DFT results

* ordered W$_{0.5}$Mo$_{0.5}$S$_2$ (space group P$\bar{6}$m2), Bi replacing Mo, 1 in 4: DFT (LDA) (remark: doubtful) total spin moment per cell 0.000 Bohr magnetons, largest atomic spin magnetic moment 0.000 Bohr magnetons
* MgZnSi$_2$N$_4$ (space group P2$_1$), C replacing N (site 4 of 4), 12.5% C: WC total spin moment per cell 1 Bohr magnetons, largest atomic spin magnetic moment 0.345 Bohr magnetons